Task: estimate the DFT-r2SCAN result for Zn3Pd2Sc (P6/mmm, #191).
Answer: interband imaginary permittivity ε″ at 0.5 eV 53, interband imaginary permittivity ε″ at 0.75 eV 30, interband imaginary permittivity ε″ at 1 eV 24, interband imaginary permittivity ε″ at 1.25 eV 20, interband imaginary permittivity ε″ at 1.5 eV 11 and interband imaginary permittivity ε″ at 2 eV 9.4

Q: What does DFT-r2SCAN give for Sn4Ag3PdSr2 (P-4m2, #115)?
A: The interband imaginary permittivity ε″ at 3 eV is 9.9 and the interband imaginary permittivity ε″ at 5 eV is 5.1.

Q: What does DFT-r2SCAN give for ScIr2B2 (I4/mmm)?
A: The interband imaginary permittivity ε″ at 0.5 eV is 22, the interband imaginary permittivity ε″ at 0.75 eV is 32, the interband imaginary permittivity ε″ at 1 eV is 19, the interband imaginary permittivity ε″ at 1.25 eV is 15, the interband imaginary permittivity ε″ at 1.5 eV is 16 and the interband imaginary permittivity ε″ at 2 eV is 12.

Q: What does DFT-r2SCAN give for AlMoMn2 (P4/mmm, #123)?
A: The interband imaginary permittivity ε″ at 0.5 eV is 34, the interband imaginary permittivity ε″ at 0.75 eV is 22, the interband imaginary permittivity ε″ at 1 eV is 28, the interband imaginary permittivity ε″ at 1.25 eV is 25, the interband imaginary permittivity ε″ at 1.5 eV is 20 and the interband imaginary permittivity ε″ at 2 eV is 18.

Task: estimate the DFT-r2SCAN result for TaHfN (C2/m, #12).
Answer: interband imaginary permittivity ε″ at 3 eV 13 and interband imaginary permittivity ε″ at 5 eV 8.5

Task: estimate the DFT-r2SCAN result for Zr4SnGeC2 (P-6m2).
Answer: interband imaginary permittivity ε″ at 3 eV 14 and interband imaginary permittivity ε″ at 5 eV 9.6

Q: What does DFT-r2SCAN give for Nb6Ta2Zr (C2/m, #12)?
A: The interband imaginary permittivity ε″ at 0.5 eV is 145, the interband imaginary permittivity ε″ at 0.75 eV is 63, the interband imaginary permittivity ε″ at 1 eV is 30, the interband imaginary permittivity ε″ at 1.25 eV is 20, the interband imaginary permittivity ε″ at 1.5 eV is 16 and the interband imaginary permittivity ε″ at 2 eV is 14.

Q: What does DFT-r2SCAN give for AlGaIrCa (Cmc21, #36)?
A: The interband imaginary permittivity ε″ at 3 eV is 8.9 and the interband imaginary permittivity ε″ at 5 eV is 4.6.

Task: estimate the DFT-r2SCAN result for In6AgY (Cmmm, #65).
Answer: interband imaginary permittivity ε″ at 3 eV 9.8 and interband imaginary permittivity ε″ at 5 eV 3.3

Task: estimate the DFT-r2SCAN result for GaIn14Zn (Cmmm, #65).
Answer: interband imaginary permittivity ε″ at 0.5 eV 80, interband imaginary permittivity ε″ at 0.75 eV 50, interband imaginary permittivity ε″ at 1 eV 36, interband imaginary permittivity ε″ at 1.25 eV 36, interband imaginary permittivity ε″ at 1.5 eV 37 and interband imaginary permittivity ε″ at 2 eV 14

Task: estimate the DFT-r2SCAN result for IrLaGe2 (Immm, #71).
Answer: interband imaginary permittivity ε″ at 3 eV 13 and interband imaginary permittivity ε″ at 5 eV 12

Task: estimate the DFT-r2SCAN result for Pd3Zn2Al (Cmmm).
Answer: interband imaginary permittivity ε″ at 0.5 eV 53, interband imaginary permittivity ε″ at 0.75 eV 16, interband imaginary permittivity ε″ at 1 eV 7.4, interband imaginary permittivity ε″ at 1.25 eV 4.5, interband imaginary permittivity ε″ at 1.5 eV 3.2 and interband imaginary permittivity ε″ at 2 eV 4.0